r2SCAN with semicore states run on low-density non-crystalline InGaZnO₄ (mass density 4.75 g/cm³), O atom (bonded to 2 In and 1 Ga at 1.84 to 2.16 Å), pristine structure from quench run 8 (remark: such values missed their lab check; a learned potential made the glass) finished: C_Q(¹⁷O) = 3.63 MHz
r2SCAN+rVV10 run on α-cristobalite SiO₂(101) slab with single (Q3) silanols at a coverage of 4.9 nm⁻², Si atom (in C2H6ClSi; bonded to 2 C and Cl, and to O of the surface) of the adsorbed product of the step O-H* + SiMe3Cl → O-SiMe2Cl* + CH4, coverage 0.61 × 10¹⁴ cm⁻² (remark: the product may have lower forms) finished: interatomic distance between bonded Si and C atoms = 1.84 Å, interatomic distance between bonded Si and Cl atoms = 2.11 Å, Si–O(surf) bond length = 1.63 Å, height relative to the topmost heavy atom of the surface before adsorption = 1.2 Å